r2SCAN+rVV10 predicts that RbAlBr6 (No. 1) has a ΔE(VB1–VB2) of 0.01 eV.
r2SCAN+rVV10 gives C18H10BF2N3 (No. 2) a ΔE(VB1–VB2) of 0.04 eV.
r2SCAN+rVV10 predicts that Rb2Ag3Cl5 (No. 12) has a ΔE(VB1–VB2) of 0.09 eV.
r2SCAN+rVV10 gives C11H11FN2OS (No. 2) a ΔE(VB1–VB2) of 0.05 eV.
r2SCAN+rVV10 predicts that RaSbO2At (No. 63) has a ΔE(VB1–VB2) of 0.34 eV.
r²SCAN gives FrBi(CO3)2 (No. 15) a ΔE(VB1–VB2) of 0.00 eV.
r²SCAN gives C-type RhP3O9 (No. 9) a ΔE(VB1–VB2) of 0.01 eV.
r²SCAN gives Pb4Pt2Sb2O13 (No. 44) a ΔE(VB1–VB2) of 0.72 eV.
r²SCAN predicts that Cs3CaHg2F9 (No. 164) has a ΔE(VB1–VB2) of 0.00 eV.
r²SCAN gives Li3Sm2TmSe6 (C2/m) a ΔE(VB1–VB2) of 0.07 eV.
r2SCAN+rVV10 gives Rb3LaAc2Te6 (No. 12) a ΔE(VB1–VB2) of 0.00 eV.
r2SCAN+rVV10 gives NaLiTl2I4 (No. 10) a ΔE(VB1–VB2) of 0.76 eV.